Computed values

| Crystal | Space group | Method | CBM effective mass [m_0] |
|---|---|---|---|
| Na₃BaSr₂P₃ | #38 | PBE+D3 | 0.16 |